ωB97M-V/SMD//B3LYP-D4 with no outer waters predicts that [MoO3(H3SiO4)2(H2O)]²⁻(aq) (distorted octahedral, singlet, ligand bound by 2 O, protonated at O ×6; ligand, in any protonation state: silicate) has a lowest Wiberg bond order from Mo to the ligand's O of 0.27, a highest Wiberg bond order from Mo to the ligand's O of 0.41, a lowest Wiberg bond order from Mo to oxo of 1.38, a highest Wiberg bond order from Mo to oxo of 1.52 and a Wiberg bond order from Mo to water of 0.15. ωB97M-V/SMD//B3LYP-D4 with no outer waters predicts that aqueous [MoO2(O2)2]²⁻ (roughly pentagonal pyramidal, singlet, ligand bound by 4 O; ligand, in any protonation state: peroxide) has a lowest Wiberg bond order from Mo to the ligand's O of 0.48, a highest Wiberg bond order from Mo to the ligand's O of 0.67 and a Wiberg bond order from Mo to oxo of 1.48.